DFT results

r2SCAN+rVV10 run on K2AgAs (Cmcm), T/K = 300 finished: median free path (heat carriers) = 12 nm, median speed (heat carriers) = 1.7 km/s, median lifetime (heat carriers) = 6.6 ps
r2SCAN run on kesterite-type Ag2ZnGeSe4 finished: static dielectric constant = 11